Crystal; Symmetry; Theory; Result
monoclinic Sr2BN2I; P21/m, No. 11; r²SCAN; "shortest B–N bond length 1.34 Å; shortest Sr–N bond length 2.50 Å; shortest Sr–I bond length 3.48 Å"
tetragonal MgNi4Ge6; I-42m, No. 121; r²SCAN; "shortest Ni–Ge bond length 2.32 Å; shortest Mg–Ni bond length 2.79 Å"
tetragonal CaLaMg2Ni; P4/mmm, No. 123; r²SCAN; "shortest La–Ni bond length 2.52 Å; shortest Mg–Ni bond length 2.61 Å; shortest Ca–Mg bond length 3.63 Å"
tetragonal Ca2MgZn3Sn4; P-4m2, No. 115; r²SCAN; "shortest Zn–Sn bond length 2.56 Å; shortest Mg–Sn bond length 2.82 Å; shortest Ca–Zn bond length 3.47 Å"
tetragonal RbK(N3)2; I422, No. 97; r²SCAN; "NN N–N separation 1.18 Å; shortest K–N bond length 3.03 Å; shortest Rb–N bond length 3.03 Å"
YNi4Zn2; I4/mmm; r²SCAN; "NN Ni–Ni separation 2.38 Å; NN Zn–Zn separation 2.46 Å; shortest Y–Ni bond length 2.70 Å"
Rb2TcI4Br2; C2/m; r²SCAN+rVV10; "shortest Tc–Br bond length 2.52 Å; shortest Tc–I bond length 2.74 Å; shortest Rb–Br bond length 3.56 Å"
hexagonal YV6Sn4Ge2; P6/mmm, No. 191; r²SCAN; "shortest V–Ge bond length 2.62 Å; shortest V–Sn bond length 2.84 Å; shortest Y–Sn bond length 3.00 Å"
monoclinic Sr2PrPaBi4; P2/m, No. 10; r²SCAN+rVV10; "shortest Pa–Bi bond length 3.11 Å; shortest Pr–Bi bond length 3.25 Å; shortest Sr–Bi bond length 3.34 Å"
hexagonal K2Zn2BiSb; P-6m2, No. 187; r²SCAN+rVV10; "shortest Zn–Bi bond length 2.64 Å; shortest Zn–Sb bond length 2.64 Å; shortest K–Zn bond length 3.69 Å"
Zr2In9; P-3m1; r²SCAN; "NN In–In separation 3.08 Å; shortest Zr–In bond length 3.10 Å"
rhombohedral MgHfO3 (magnesium hafnate); R-3, No. 148; r²SCAN; "shortest Hf–O bond length 2.02 Å; shortest Mg–O bond length 2.08 Å"
tetragonal Sc4MgGa5; P4/mmm, No. 123; r²SCAN; "shortest Mg–Ga bond length 2.85 Å; shortest Sc–Ga bond length 2.89 Å"
CuAgZn2; I-4m2; r²SCAN; "shortest Ag–Zn bond length 2.64 Å; shortest Cu–Zn bond length 2.64 Å"
tetragonal WFePd4; P4/mmm, No. 123; r²SCAN; "shortest Fe–Pd bond length 2.63 Å; shortest W–Pd bond length 2.74 Å"
tetragonal TiVIr2; P4/mmm, No. 123; r²SCAN; "shortest Ti–Ir bond length 2.68 Å; shortest V–Ir bond length 2.68 Å"